Bi2Ca3O [No. 55], (001) face | DFT (r2SCAN) | surface energy γ 0.60 J m-2
Gd3NSe3 [No. 62] | DFT (r2SCAN) | crystallographic density Dx 7.17 g cm⁻³ | E_compound − E_competing phases -5 meV/atom | crystal binding energy relative to isolated atoms 5.58 eV per atom
Ba2Ge2Te5 [No. 33], (011) face | r2SCAN+rVV10 | surface energy γ 0.43 J m-2
AlInS3 [No. 169] | G0W0 with the Bethe-Salpeter equation (from r2SCAN) | lowest direct excitonic transition energy from G₀W₀ and the Bethe–Salpeter equation 3.66 eV | calculated excitonic binding energy entering the optical bandgap 0.33 eV
CuHf2Ge4 [No. 63], (150) face | DFT (r2SCAN) | surface energy γ 1.54 J m-2
Cd3TeSe2 [No. 36] | r2SCAN+rVV10 | E_form -0.65 eV per atom
PbTiTeO6 [P312] | DFT (r2SCAN) | calculated energy band gap 1.85 eV
Al2CuAsSe2 [No. 119], (001) face | DFT (r2SCAN) | surface energy γ 0.32 J m-2
Sr8Mn3N8 [C2/m], (010) surface | DFT (r2SCAN) | surface energy γ 0.69 J m-2
In4Ba5Te4S7 [No. 44], (010) face | DFT (r2SCAN) | ionization potential (IP) 5.85 eV
Cu20O40As7Se [No. 1] | r2SCAN+U (remark: the magnetic order is undecided) | total magnetic moment per atom 0.13 μB/atom
Pt15Sc16GeO56 [R-3m] | DFT (r2SCAN) | total magnetic moment per atom 0.00 μB/atom